Relaxed structures from a DFT study of these cases:
- a 2-atom Mg cluster on bare ZrN(100)
- a single Mg adatom on bare ZrN(100)
- a 3-atom Mg cluster on bare ZrN(100)
- a 4-atom Mg cluster on bare ZrN(100)
- a 5-atom Mg cluster on bare ZrN(100)
- a 6-atom Mg cluster on bare ZrN(100)

They can include metastable forms and reference structures, such as a clean host or a free molecule. Learned potentials proposed many of the starting structures, and made any amorphous part.

A slab (MgN52Zr52), relaxed in r2SCAN+rVV10 with the first 52 atoms held:
105
Lattice="11.6696 0 0 0 11.6696 0 0 0 25.4" pbc="T T F"
N 0 0 2
Zr 2.244 0.449 2
N 4.488 0.898 2
Zr 6.732 1.346 2
N 8.977 1.795 2
Zr 11.221 2.244 2
N 1.795 2.693 2
Zr 4.04 3.142 2
N 6.284 3.591 2
Zr 8.528 4.04 2
N 10.772 4.488 2
Zr 1.346 4.937 2
N 3.591 5.386 2
Zr 5.835 5.835 2
N 8.079 6.284 2
Zr 10.323 6.732 2
N 0.898 7.181 2
Zr 3.142 7.63 2
N 5.386 8.079 2
Zr 7.63 8.528 2
N 9.874 8.977 2
Zr 0.449 9.425 2
N 2.693 9.874 2
Zr 4.937 10.323 2
N 7.181 10.772 2
Zr 9.425 11.221 2
Zr 0 0 4.289
N 2.244 0.449 4.289
Zr 4.488 0.898 4.289
N 6.732 1.346 4.289
Zr 8.977 1.795 4.289
N 11.221 2.244 4.289
Zr 1.795 2.693 4.289
N 4.04 3.142 4.289
Zr 6.284 3.591 4.289
N 8.528 4.04 4.289
Zr 10.772 4.488 4.289
N 1.346 4.937 4.289
Zr 3.591 5.386 4.289
N 5.835 5.835 4.289
Zr 8.079 6.284 4.289
N 10.323 6.732 4.289
Zr 0.898 7.181 4.289
N 3.142 7.63 4.289
Zr 5.386 8.079 4.289
N 7.63 8.528 4.289
Zr 9.874 8.977 4.289
N 0.449 9.425 4.289
Zr 2.693 9.874 4.289
N 4.937 10.323 4.289
Zr 7.181 10.772 4.289
N 9.425 11.221 4.289
N 0 0.005 6.609
Zr 2.246 0.449 6.58
N 4.494 0.898 6.609
Zr 6.737 1.355 6.572
N 8.975 1.8 6.637
Zr 11.212 2.249 6.572
N 1.792 2.691 6.608
Zr 4.046 3.145 6.581
N 6.288 3.592 6.637
Zr 8.528 4.04 6.64
N 10.767 4.487 6.637
Zr 1.34 4.934 6.581
N 3.594 5.388 6.608
Zr 5.843 5.83 6.572
N 8.08 6.279 6.637
Zr 10.319 6.724 6.572
N 0.892 7.181 6.609
Zr 3.14 7.63 6.58
N 5.386 8.074 6.609
Zr 7.633 8.521 6.581
N 9.876 8.973 6.608
Zr 0.449 9.427 6.58
N 2.693 9.874 6.601
Zr 4.937 10.322 6.58
N 7.179 10.775 6.608
Zr 9.423 11.227 6.581
Zr 4.485 0.89 8.777
Zr 8.98 1.763 8.85
Zr 1.803 2.689 8.777
Zr 6.252 3.587 8.85
Zr 10.804 4.492 8.85
Zr 3.583 5.39 8.777
Zr 8.076 6.316 8.85
Zr 0.901 7.189 8.777
Zr 5.378 8.082 8.778
Zr 9.879 8.985 8.777
Zr 2.693 9.874 8.775
Zr 7.177 10.764 8.777
Zr 0.008 11.666 8.777
N 2.242 0.448 8.923
N 6.719 1.324 8.865
N 11.243 2.231 8.865
N 4.041 3.141 8.926
N 8.528 4.04 8.86
N 1.345 4.938 8.926
N 5.812 5.848 8.865
N 10.336 6.755 8.865
N 3.144 7.632 8.923
N 7.629 8.527 8.926
N 0.45 9.423 8.923
N 4.936 10.325 8.923
N 9.427 11.222 8.926
Mg 8.527 4.04 11.043

A slab (MgN52Zr52), relaxed in RPBE with the first 52 atoms held:
105
Lattice="11.6696 0 0 0 11.6696 0 0 0 25.4" pbc="T T F"
N 0 0 2
Zr 2.244 0.449 2
N 4.488 0.898 2
Zr 6.732 1.346 2
N 8.977 1.795 2
Zr 11.221 2.244 2
N 1.795 2.693 2
Zr 4.04 3.142 2
N 6.284 3.591 2
Zr 8.528 4.04 2
N 10.772 4.488 2
Zr 1.346 4.937 2
N 3.591 5.386 2
Zr 5.835 5.835 2
N 8.079 6.284 2
Zr 10.323 6.732 2
N 0.898 7.181 2
Zr 3.142 7.63 2
N 5.386 8.079 2
Zr 7.63 8.528 2
N 9.874 8.977 2
Zr 0.449 9.425 2
N 2.693 9.874 2
Zr 4.937 10.323 2
N 7.181 10.772 2
Zr 9.425 11.221 2
Zr 0 0 4.289
N 2.244 0.449 4.289
Zr 4.488 0.898 4.289
N 6.732 1.346 4.289
Zr 8.977 1.795 4.289
N 11.221 2.244 4.289
Zr 1.795 2.693 4.289
N 4.04 3.142 4.289
Zr 6.284 3.591 4.289
N 8.528 4.04 4.289
Zr 10.772 4.488 4.289
N 1.346 4.937 4.289
Zr 3.591 5.386 4.289
N 5.835 5.835 4.289
Zr 8.079 6.284 4.289
N 10.323 6.732 4.289
Zr 0.898 7.181 4.289
N 3.142 7.63 4.289
Zr 5.386 8.079 4.289
N 7.63 8.528 4.289
Zr 9.874 8.977 4.289
N 0.449 9.425 4.289
Zr 2.693 9.874 4.289
N 4.937 10.323 4.289
Zr 7.181 10.772 4.289
N 9.425 11.221 4.289
N 0 0.003 6.638
Zr 2.245 0.449 6.62
N 4.492 0.898 6.638
Zr 6.735 1.352 6.615
Zr 11.215 2.247 6.615
N 1.793 2.691 6.637
Zr 4.045 3.144 6.623
Zr 1.341 4.935 6.623
N 3.593 5.388 6.637
Zr 5.84 5.832 6.615
Zr 10.32 6.727 6.615
N 0.894 7.181 6.638
Zr 3.141 7.63 6.62
N 5.386 8.076 6.638
Zr 7.632 8.523 6.623
N 9.876 8.975 6.637
Zr 0.449 9.427 6.62
N 2.693 9.874 6.634
Zr 4.937 10.322 6.62
N 7.18 10.774 6.637
Zr 9.423 11.226 6.623
N 8.976 1.798 6.663
N 6.287 3.592 6.663
Zr 8.528 4.039 6.682
N 10.769 4.487 6.663
N 8.08 6.281 6.662
Zr 4.486 0.891 8.834
Zr 1.802 2.689 8.834
Zr 3.584 5.39 8.834
Zr 0.9 7.188 8.834
Zr 5.379 8.082 8.834
Zr 9.878 8.983 8.834
Zr 2.693 9.874 8.833
Zr 7.177 10.766 8.834
Zr 0.007 11.667 8.834
Zr 8.98 1.767 8.894
Zr 6.255 3.587 8.894
Zr 10.8 4.492 8.894
Zr 8.076 6.312 8.893
N 2.243 0.447 9.003
N 6.721 1.326 8.958
N 11.241 2.232 8.958
N 4.04 3.141 9.008
N 8.528 4.04 8.952
N 1.346 4.938 9.008
N 5.815 5.847 8.958
N 10.335 6.753 8.958
N 3.143 7.632 9.003
N 7.629 8.527 9.008
N 0.451 9.424 9.003
N 4.935 10.325 9.003
N 9.426 11.221 9.008
Mg 8.527 4.039 11.211

A slab (MgN52Zr52), relaxed in PBEsol with the first 52 atoms held:
105
Lattice="11.6696 0 0 0 11.6696 0 0 0 25.4" pbc="T T F"
N 0 0 2
Zr 2.244 0.449 2
N 4.488 0.898 2
Zr 6.732 1.346 2
N 8.977 1.795 2
Zr 11.221 2.244 2
N 1.795 2.693 2
Zr 4.04 3.142 2
N 6.284 3.591 2
Zr 8.528 4.04 2
N 10.772 4.488 2
Zr 1.346 4.937 2
N 3.591 5.386 2
Zr 5.835 5.835 2
N 8.079 6.284 2
Zr 10.323 6.732 2
N 0.898 7.181 2
Zr 3.142 7.63 2
N 5.386 8.079 2
Zr 7.63 8.528 2
N 9.874 8.977 2
Zr 0.449 9.425 2
N 2.693 9.874 2
Zr 4.937 10.323 2
N 7.181 10.772 2
Zr 9.425 11.221 2
Zr 0 0 4.289
N 2.244 0.449 4.289
Zr 4.488 0.898 4.289
N 6.732 1.346 4.289
Zr 8.977 1.795 4.289
N 11.221 2.244 4.289
Zr 1.795 2.693 4.289
N 4.04 3.142 4.289
Zr 6.284 3.591 4.289
N 8.528 4.04 4.289
Zr 10.772 4.488 4.289
N 1.346 4.937 4.289
Zr 3.591 5.386 4.289
N 5.835 5.835 4.289
Zr 8.079 6.284 4.289
N 10.323 6.732 4.289
Zr 0.898 7.181 4.289
N 3.142 7.63 4.289
Zr 5.386 8.079 4.289
N 7.63 8.528 4.289
Zr 9.874 8.977 4.289
N 0.449 9.425 4.289
Zr 2.693 9.874 4.289
N 4.937 10.323 4.289
Zr 7.181 10.772 4.289
N 9.425 11.221 4.289
N 0 0.003 6.581
Zr 2.245 0.448 6.555
N 4.491 0.898 6.581
Zr 6.736 1.354 6.552
N 8.976 1.797 6.6
Zr 11.213 2.248 6.553
N 1.793 2.691 6.58
Zr 4.045 3.144 6.557
N 6.285 3.592 6.6
Zr 8.528 4.04 6.61
N 10.771 4.487 6.6
Zr 1.341 4.935 6.557
N 3.593 5.388 6.58
Zr 5.842 5.832 6.553
N 8.08 6.282 6.6
Zr 10.32 6.725 6.553
N 0.895 7.181 6.581
Zr 3.141 7.631 6.555
N 5.386 8.076 6.581
Zr 7.632 8.523 6.557
N 9.876 8.975 6.58
Zr 0.45 9.427 6.555
N 2.693 9.874 6.577
Zr 4.936 10.322 6.555
N 7.179 10.774 6.58
Zr 9.423 11.226 6.557
Zr 0.006 -0.001 8.73
Zr 4.487 0.892 8.73
Zr 1.8 2.689 8.73
Zr 3.586 5.39 8.73
Zr 0.899 7.187 8.73
Zr 5.38 8.08 8.73
Zr 9.878 8.981 8.73
Zr 2.693 9.874 8.729
Zr 7.177 10.767 8.73
N 6.72 1.325 8.844
Zr 8.979 1.767 8.781
N 11.242 2.232 8.844
Zr 6.255 3.588 8.781
N 8.528 4.04 8.84
Zr 10.801 4.491 8.781
N 5.813 5.847 8.844
Zr 8.076 6.312 8.781
N 10.336 6.754 8.844
N 2.243 0.447 8.879
N 4.04 3.141 8.882
N 1.346 4.938 8.882
N 3.143 7.632 8.879
N 7.629 8.528 8.882
N 0.451 9.424 8.879
N 4.935 10.325 8.879
N 9.426 11.221 8.882
Mg 8.528 4.039 11.018

A slab (Mg2N52Zr52), relaxed in r2SCAN+rVV10 with the first 52 atoms held:
106
Lattice="11.6696 0 0 0 11.6696 0 0 0 25.4" pbc="T T F"
N 0 0 2
Zr 2.244 0.449 2
N 4.488 0.898 2
Zr 6.732 1.346 2
N 8.977 1.795 2
Zr 11.221 2.244 2
N 1.795 2.693 2
Zr 4.04 3.142 2
N 6.284 3.591 2
Zr 8.528 4.04 2
N 10.772 4.488 2
Zr 1.346 4.937 2
N 3.591 5.386 2
Zr 5.835 5.835 2
N 8.079 6.284 2
Zr 10.323 6.732 2
N 0.898 7.181 2
Zr 3.142 7.63 2
N 5.386 8.079 2
Zr 7.63 8.528 2
N 9.874 8.977 2
Zr 0.449 9.425 2
N 2.693 9.874 2
Zr 4.937 10.323 2
N 7.181 10.772 2
Zr 9.425 11.221 2
Zr 0 0 4.289
N 2.244 0.449 4.289
Zr 4.488 0.898 4.289
N 6.732 1.346 4.289
Zr 8.977 1.795 4.289
N 11.221 2.244 4.289
Zr 1.795 2.693 4.289
N 4.04 3.142 4.289
Zr 6.284 3.591 4.289
N 8.528 4.04 4.289
Zr 10.772 4.488 4.289
N 1.346 4.937 4.289
Zr 3.591 5.386 4.289
N 5.835 5.835 4.289
Zr 8.079 6.284 4.289
N 10.323 6.732 4.289
Zr 0.898 7.181 4.289
N 3.142 7.63 4.289
Zr 5.386 8.079 4.289
N 7.63 8.528 4.289
Zr 9.874 8.977 4.289
N 0.449 9.425 4.289
Zr 2.693 9.874 4.289
N 4.937 10.323 4.289
Zr 7.181 10.772 4.289
N 9.425 11.221 4.289
Zr 2.255 0.444 6.574
N 4.491 0.894 6.649
Zr 6.726 1.336 6.57
N 8.969 1.795 6.609
Zr 11.218 2.244 6.579
N 1.794 2.695 6.617
Zr 4.04 3.142 6.578
N 6.285 3.589 6.617
Zr 8.531 4.04 6.578
N 10.78 4.489 6.609
Zr 1.353 4.948 6.57
N 3.588 5.389 6.65
Zr 5.824 5.839 6.574
N 8.079 6.287 6.606
Zr 10.335 6.733 6.577
Zr 3.143 7.63 6.635
N 5.385 8.078 6.629
Zr 7.62 8.532 6.572
N 9.874 8.977 6.611
Zr 0.458 9.421 6.572
N 2.694 9.874 6.629
Zr 4.936 10.322 6.635
Zr 9.413 11.22 6.577
N 0 11.665 6.606
N 0.906 7.182 6.651
N 7.173 10.771 6.651
Zr 11.65 0.01 8.773
Zr 8.98 1.802 8.779
Zr 1.783 2.686 8.784
Zr 6.296 3.597 8.783
Zr 10.769 4.481 8.779
Zr 8.099 6.273 8.773
N 3.153 7.644 8.844
Zr 9.874 8.976 8.782
N 4.926 10.309 8.842
N 2.215 0.463 8.876
Zr 4.487 0.928 8.872
N 6.744 1.363 8.856
N 11.22 2.25 8.926
N 4.04 3.142 8.932
N 8.529 4.033 8.926
N 1.335 4.92 8.856
Zr 3.592 5.355 8.872
N 5.864 5.821 8.876
N 10.33 6.73 8.926
Zr 0.871 7.176 8.873
Zr 5.434 8.045 8.857
N 7.653 8.511 8.876
N 0.426 9.441 8.876
Zr 2.646 9.909 8.857
Zr 7.207 10.778 8.873
N 9.419 11.223 8.926
Mg 3.163 7.67 11.041
Mg 4.919 10.285 11.04

A slab (Mg2N52Zr52), relaxed in RPBE with the first 52 atoms held:
106
Lattice="11.6696 0 0 0 11.6696 0 0 0 25.4" pbc="T T F"
N 0 0 2
Zr 2.244 0.449 2
N 4.488 0.898 2
Zr 6.732 1.346 2
N 8.977 1.795 2
Zr 11.221 2.244 2
N 1.795 2.693 2
Zr 4.04 3.142 2
N 6.284 3.591 2
Zr 8.528 4.04 2
N 10.772 4.488 2
Zr 1.346 4.937 2
N 3.591 5.386 2
Zr 5.835 5.835 2
N 8.079 6.284 2
Zr 10.323 6.732 2
N 0.898 7.181 2
Zr 3.142 7.63 2
N 5.386 8.079 2
Zr 7.63 8.528 2
N 9.874 8.977 2
Zr 0.449 9.425 2
N 2.693 9.874 2
Zr 4.937 10.323 2
N 7.181 10.772 2
Zr 9.425 11.221 2
Zr 0 0 4.289
N 2.244 0.449 4.289
Zr 4.488 0.898 4.289
N 6.732 1.346 4.289
Zr 8.977 1.795 4.289
N 11.221 2.244 4.289
Zr 1.795 2.693 4.289
N 4.04 3.142 4.289
Zr 6.284 3.591 4.289
N 8.528 4.04 4.289
Zr 10.772 4.488 4.289
N 1.346 4.937 4.289
Zr 3.591 5.386 4.289
N 5.835 5.835 4.289
Zr 8.079 6.284 4.289
N 10.323 6.732 4.289
Zr 0.898 7.181 4.289
N 3.142 7.63 4.289
Zr 5.386 8.079 4.289
N 7.63 8.528 4.289
Zr 9.874 8.977 4.289
N 0.449 9.425 4.289
Zr 2.693 9.874 4.289
N 4.937 10.323 4.289
Zr 7.181 10.772 4.289
N 9.425 11.221 4.289
Zr 2.253 0.446 6.616
Zr 6.727 1.339 6.612
N 8.97 1.795 6.638
Zr 11.218 2.244 6.619
N 1.794 2.695 6.644
Zr 4.04 3.142 6.621
N 6.285 3.589 6.644
Zr 8.531 4.04 6.619
N 10.778 4.489 6.638
Zr 1.352 4.945 6.612
Zr 5.826 5.838 6.616
N 8.079 6.287 6.634
Zr 10.333 6.733 6.619
Zr 7.623 8.532 6.614
N 9.874 8.977 6.638
Zr 0.456 9.421 6.614
Zr 9.415 11.22 6.619
N 0 11.666 6.634
N 4.491 0.894 6.677
N 3.588 5.389 6.677
N 0.904 7.181 6.679
Zr 3.143 7.63 6.673
N 5.385 8.079 6.66
N 2.694 9.874 6.66
Zr 4.936 10.323 6.673
N 7.174 10.772 6.679
Zr 11.651 0.009 8.829
Zr 8.98 1.802 8.835
Zr 1.784 2.686 8.839
Zr 6.295 3.597 8.838
Zr 10.768 4.481 8.835
Zr 8.097 6.275 8.829
Zr 9.874 8.977 8.838
Zr 4.487 0.929 8.922
N 6.743 1.362 8.941
N 1.336 4.922 8.941
Zr 3.591 5.355 8.922
Zr 0.871 7.175 8.923
N 3.151 7.643 8.92
Zr 5.432 8.046 8.906
Zr 2.647 9.907 8.905
N 4.928 10.311 8.92
Zr 7.208 10.778 8.923
N 2.219 0.461 8.962
N 11.219 2.25 9.005
N 4.04 3.142 9.019
N 8.529 4.034 9.005
N 5.86 5.823 8.962
N 10.329 6.73 9.009
N 7.65 8.514 8.963
N 0.429 9.44 8.963
N 9.42 11.224 9.009
Mg 3.154 7.653 11.186
Mg 4.926 10.301 11.185

A slab (Mg2N52Zr52), relaxed in PBEsol with the first 52 atoms held:
106
Lattice="11.6696 0 0 0 11.6696 0 0 0 25.4" pbc="T T F"
N 0 0 2
Zr 2.244 0.449 2
N 4.488 0.898 2
Zr 6.732 1.346 2
N 8.977 1.795 2
Zr 11.221 2.244 2
N 1.795 2.693 2
Zr 4.04 3.142 2
N 6.284 3.591 2
Zr 8.528 4.04 2
N 10.772 4.488 2
Zr 1.346 4.937 2
N 3.591 5.386 2
Zr 5.835 5.835 2
N 8.079 6.284 2
Zr 10.323 6.732 2
N 0.898 7.181 2
Zr 3.142 7.63 2
N 5.386 8.079 2
Zr 7.63 8.528 2
N 9.874 8.977 2
Zr 0.449 9.425 2
N 2.693 9.874 2
Zr 4.937 10.323 2
N 7.181 10.772 2
Zr 9.425 11.221 2
Zr 0 0 4.289
N 2.244 0.449 4.289
Zr 4.488 0.898 4.289
N 6.732 1.346 4.289
Zr 8.977 1.795 4.289
N 11.221 2.244 4.289
Zr 1.795 2.693 4.289
N 4.04 3.142 4.289
Zr 6.284 3.591 4.289
N 8.528 4.04 4.289
Zr 10.772 4.488 4.289
N 1.346 4.937 4.289
Zr 3.591 5.386 4.289
N 5.835 5.835 4.289
Zr 8.079 6.284 4.289
N 10.323 6.732 4.289
Zr 0.898 7.181 4.289
N 3.142 7.63 4.289
Zr 5.386 8.079 4.289
N 7.63 8.528 4.289
Zr 9.874 8.977 4.289
N 0.449 9.425 4.289
Zr 2.693 9.874 4.289
N 4.937 10.323 4.289
Zr 7.181 10.772 4.289
N 9.425 11.221 4.289
Zr 6.728 1.338 6.55
Zr 1.351 4.946 6.55
Zr 2.254 0.446 6.553
N 4.491 0.896 6.608
N 8.971 1.795 6.58
Zr 11.217 2.244 6.555
N 1.794 2.695 6.585
Zr 4.04 3.142 6.556
N 6.285 3.589 6.585
Zr 8.531 4.039 6.555
N 10.777 4.489 6.58
N 3.587 5.388 6.607
Zr 5.825 5.838 6.553
N 8.078 6.286 6.577
Zr 10.332 6.732 6.555
N 0.902 7.181 6.609
Zr 3.143 7.631 6.608
N 5.386 8.077 6.59
Zr 7.623 8.532 6.552
N 9.874 8.977 6.58
Zr 0.456 9.421 6.552
N 2.693 9.876 6.59
Zr 4.936 10.322 6.607
N 7.177 10.772 6.609
Zr 9.417 11.221 6.555
N 0.001 11.667 6.577
Zr 11.654 0.008 8.727
Zr 8.979 1.802 8.732
Zr 1.784 2.687 8.735
Zr 6.294 3.597 8.735
Zr 10.77 4.482 8.732
Zr 8.095 6.276 8.727
Zr 9.874 8.977 8.734
Zr 4.487 0.93 8.797
N 6.745 1.364 8.833
N 1.334 4.92 8.834
Zr 3.591 5.354 8.797
Zr 0.869 7.176 8.798
N 3.15 7.643 8.825
Zr 5.432 8.047 8.784
Zr 2.647 9.907 8.784
N 4.929 10.31 8.825
Zr 7.209 10.778 8.798
N 2.218 0.462 8.851
N 11.219 2.249 8.882
N 4.04 3.142 8.894
N 8.53 4.034 8.882
N 5.861 5.822 8.851
N 10.326 6.729 8.886
N 7.652 8.514 8.851
N 0.427 9.44 8.851
N 9.422 11.225 8.886
Mg 3.161 7.663 11
Mg 4.917 10.292 11.001

A slab (Mg3N52Zr52, net moment 0.1 μB), relaxed in r2SCAN+rVV10 with the first 52 atoms held:
107
Lattice="11.6696 0 0 0 11.6696 0 0 0 25.4" pbc="T T F"
N 0 0 2
Zr 2.244 0.449 2
N 4.488 0.898 2
Zr 6.732 1.346 2
N 8.977 1.795 2
Zr 11.221 2.244 2
N 1.795 2.693 2
Zr 4.04 3.142 2
N 6.284 3.591 2
Zr 8.528 4.04 2
N 10.772 4.488 2
Zr 1.346 4.937 2
N 3.591 5.386 2
Zr 5.835 5.835 2
N 8.079 6.284 2
Zr 10.323 6.732 2
N 0.898 7.181 2
Zr 3.142 7.63 2
N 5.386 8.079 2
Zr 7.63 8.528 2
N 9.874 8.977 2
Zr 0.449 9.425 2
N 2.693 9.874 2
Zr 4.937 10.323 2
N 7.181 10.772 2
Zr 9.425 11.221 2
Zr 0 0 4.289
N 2.244 0.449 4.289
Zr 4.488 0.898 4.289
N 6.732 1.346 4.289
Zr 8.977 1.795 4.289
N 11.221 2.244 4.289
Zr 1.795 2.693 4.289
N 4.04 3.142 4.289
Zr 6.284 3.591 4.289
N 8.528 4.04 4.289
Zr 10.772 4.488 4.289
N 1.346 4.937 4.289
Zr 3.591 5.386 4.289
N 5.835 5.835 4.289
Zr 8.079 6.284 4.289
N 10.323 6.732 4.289
Zr 0.898 7.181 4.289
N 3.142 7.63 4.289
Zr 5.386 8.079 4.289
N 7.63 8.528 4.289
Zr 9.874 8.977 4.289
N 0.449 9.425 4.289
Zr 2.693 9.874 4.289
N 4.937 10.323 4.289
Zr 7.181 10.772 4.289
N 9.425 11.221 4.289
Zr 2.236 0.446 6.574
N 4.491 0.892 6.61
Zr 6.747 1.346 6.575
Zr 11.225 2.248 6.635
N 1.794 2.692 6.632
Zr 4.033 3.144 6.571
N 6.288 3.594 6.606
Zr 8.541 4.033 6.57
N 10.776 4.49 6.631
Zr 1.347 4.937 6.629
N 3.586 5.385 6.631
Zr 5.821 5.842 6.57
N 8.075 6.28 6.606
Zr 10.33 6.73 6.571
N 0.899 7.182 6.632
Zr 3.138 7.626 6.635
Zr 7.615 8.528 6.575
N 9.872 8.982 6.61
Zr 0.457 9.428 6.573
Zr 4.933 10.309 6.566
N 7.181 10.772 6.617
Zr 9.43 11.235 6.566
N 11.667 0.005 6.659
N 8.988 1.797 6.655
N 5.375 8.077 6.655
N 2.696 9.87 6.659
Zr 4.513 0.895 8.775
Zr 6.298 3.584 8.775
N 1.347 4.937 8.834
Zr 8.064 6.29 8.775
Zr 9.849 8.979 8.775
Zr 7.181 10.772 8.783
N 2.275 0.432 8.89
N 6.746 1.339 8.929
Zr 8.954 1.79 8.874
N 11.242 2.278 8.853
Zr 1.848 2.655 8.859
N 4.069 3.124 8.886
N 8.51 4.056 8.878
Zr 10.723 4.527 8.858
Zr 3.64 5.347 8.858
N 5.853 5.819 8.878
N 10.294 6.75 8.886
Zr 0.845 7.219 8.859
N 3.121 7.597 8.853
Zr 5.408 8.084 8.874
N 7.617 8.536 8.929
N 0.419 9.442 8.89
Zr 2.701 9.902 8.87
N 4.95 10.335 8.858
N 9.412 11.209 8.858
Zr 11.662 11.642 8.87
Mg 11.262 2.329 11.046
Mg 1.346 4.937 11.024
Mg 3.101 7.544 11.045

A slab (Mg3N52Zr52), relaxed in RPBE with the first 52 atoms held:
107
Lattice="11.6696 0 0 0 11.6696 0 0 0 25.4" pbc="T T F"
N 0 0 2
Zr 2.244 0.449 2
N 4.488 0.898 2
Zr 6.732 1.346 2
N 8.977 1.795 2
Zr 11.221 2.244 2
N 1.795 2.693 2
Zr 4.04 3.142 2
N 6.284 3.591 2
Zr 8.528 4.04 2
N 10.772 4.488 2
Zr 1.346 4.937 2
N 3.591 5.386 2
Zr 5.835 5.835 2
N 8.079 6.284 2
Zr 10.323 6.732 2
N 0.898 7.181 2
Zr 3.142 7.63 2
N 5.386 8.079 2
Zr 7.63 8.528 2
N 9.874 8.977 2
Zr 0.449 9.425 2
N 2.693 9.874 2
Zr 4.937 10.323 2
N 7.181 10.772 2
Zr 9.425 11.221 2
Zr 0 0 4.289
N 2.244 0.449 4.289
Zr 4.488 0.898 4.289
N 6.732 1.346 4.289
Zr 8.977 1.795 4.289
N 11.221 2.244 4.289
Zr 1.795 2.693 4.289
N 4.04 3.142 4.289
Zr 6.284 3.591 4.289
N 8.528 4.04 4.289
Zr 10.772 4.488 4.289
N 1.346 4.937 4.289
Zr 3.591 5.386 4.289
N 5.835 5.835 4.289
Zr 8.079 6.284 4.289
N 10.323 6.732 4.289
Zr 0.898 7.181 4.289
N 3.142 7.63 4.289
Zr 5.386 8.079 4.289
N 7.63 8.528 4.289
Zr 9.874 8.977 4.289
N 0.449 9.425 4.289
Zr 2.693 9.874 4.289
N 4.937 10.323 4.289
Zr 7.181 10.772 4.289
N 9.425 11.221 4.289
Zr 2.238 0.447 6.615
N 4.49 0.893 6.633
Zr 6.744 1.347 6.616
Zr 4.034 3.144 6.612
N 6.287 3.594 6.631
Zr 8.538 4.034 6.611
Zr 5.824 5.84 6.611
N 8.076 6.281 6.631
Zr 10.328 6.731 6.612
Zr 7.619 8.528 6.616
N 9.873 8.982 6.633
Zr 0.455 9.428 6.615
Zr 4.933 10.312 6.606
N 7.181 10.772 6.643
Zr 9.429 11.232 6.606
N 11.667 0.004 6.683
N 8.986 1.797 6.68
Zr 11.225 2.248 6.677
N 1.794 2.693 6.659
N 10.775 4.489 6.659
Zr 1.347 4.937 6.672
N 3.587 5.385 6.659
N 0.899 7.181 6.659
Zr 3.138 7.626 6.677
N 5.376 8.078 6.68
N 2.696 9.87 6.683
Zr 4.511 0.896 8.827
Zr 6.297 3.584 8.828
Zr 8.065 6.29 8.828
Zr 9.851 8.979 8.827
Zr 7.181 10.772 8.836
Zr 8.953 1.789 8.921
N 11.238 2.272 8.934
Zr 1.845 2.657 8.909
Zr 10.723 4.525 8.907
N 1.346 4.937 8.915
Zr 3.639 5.349 8.908
Zr 0.847 7.218 8.908
N 3.125 7.602 8.934
Zr 5.41 8.085 8.921
Zr 2.7 9.902 8.918
N 4.95 10.334 8.944
N 9.413 11.211 8.944
Zr 11.663 11.642 8.918
N 2.271 0.435 8.98
N 6.743 1.339 9.012
N 4.067 3.126 8.973
N 8.511 4.053 8.966
N 5.851 5.821 8.966
N 10.295 6.749 8.973
N 7.62 8.535 9.012
N 0.422 9.439 8.979
Mg 11.255 2.327 11.184
Mg 1.347 4.938 11.152
Mg 3.106 7.55 11.184

A slab (Mg3N52Zr52), relaxed in PBEsol with the first 52 atoms held:
107
Lattice="11.6696 0 0 0 11.6696 0 0 0 25.4" pbc="T T F"
N 0 0 2
Zr 2.244 0.449 2
N 4.488 0.898 2
Zr 6.732 1.346 2
N 8.977 1.795 2
Zr 11.221 2.244 2
N 1.795 2.693 2
Zr 4.04 3.142 2
N 6.284 3.591 2
Zr 8.528 4.04 2
N 10.772 4.488 2
Zr 1.346 4.937 2
N 3.591 5.386 2
Zr 5.835 5.835 2
N 8.079 6.284 2
Zr 10.323 6.732 2
N 0.898 7.181 2
Zr 3.142 7.63 2
N 5.386 8.079 2
Zr 7.63 8.528 2
N 9.874 8.977 2
Zr 0.449 9.425 2
N 2.693 9.874 2
Zr 4.937 10.323 2
N 7.181 10.772 2
Zr 9.425 11.221 2
Zr 0 0 4.289
N 2.244 0.449 4.289
Zr 4.488 0.898 4.289
N 6.732 1.346 4.289
Zr 8.977 1.795 4.289
N 11.221 2.244 4.289
Zr 1.795 2.693 4.289
N 4.04 3.142 4.289
Zr 6.284 3.591 4.289
N 8.528 4.04 4.289
Zr 10.772 4.488 4.289
N 1.346 4.937 4.289
Zr 3.591 5.386 4.289
N 5.835 5.835 4.289
Zr 8.079 6.284 4.289
N 10.323 6.732 4.289
Zr 0.898 7.181 4.289
N 3.142 7.63 4.289
Zr 5.386 8.079 4.289
N 7.63 8.528 4.289
Zr 9.874 8.977 4.289
N 0.449 9.425 4.289
Zr 2.693 9.874 4.289
N 4.937 10.323 4.289
Zr 7.181 10.772 4.289
N 9.425 11.221 4.289
Zr 4.034 3.144 6.55
Zr 8.538 4.034 6.55
Zr 5.824 5.841 6.55
Zr 10.329 6.731 6.55
Zr 4.934 10.311 6.546
Zr 9.428 11.233 6.546
N 11.667 0.003 6.613
Zr 2.237 0.448 6.552
N 4.49 0.893 6.577
Zr 6.743 1.347 6.553
N 8.984 1.797 6.611
Zr 11.224 2.248 6.608
N 1.795 2.692 6.592
N 6.287 3.594 6.575
N 10.774 4.49 6.592
Zr 1.347 4.937 6.604
N 3.589 5.384 6.592
N 8.076 6.281 6.575
N 0.898 7.182 6.592
Zr 3.138 7.626 6.608
N 5.379 8.078 6.611
Zr 7.619 8.528 6.553
N 9.873 8.982 6.577
Zr 0.456 9.427 6.552
N 2.695 9.871 6.614
N 7.181 10.772 6.584
Zr 4.509 0.895 8.727
Zr 6.296 3.586 8.727
Zr 8.066 6.289 8.728
Zr 9.853 8.979 8.727
Zr 7.181 10.772 8.733
Zr 8.951 1.79 8.798
N 11.238 2.272 8.834
Zr 1.846 2.657 8.787
Zr 10.723 4.525 8.787
N 1.346 4.937 8.815
Zr 3.639 5.349 8.787
Zr 0.846 7.218 8.787
N 3.125 7.602 8.834
Zr 5.411 8.085 8.798
Zr 2.698 9.904 8.796
N 4.95 10.335 8.836
N 9.412 11.209 8.836
Zr 11.664 11.64 8.796
N 2.272 0.436 8.862
N 6.742 1.339 8.889
N 4.067 3.125 8.858
N 8.51 4.053 8.853
N 5.853 5.821 8.853
N 10.295 6.749 8.859
N 7.62 8.535 8.888
N 0.421 9.439 8.862
Mg 11.268 2.338 11.003
Mg 1.347 4.937 10.981
Mg 3.094 7.537 11.003
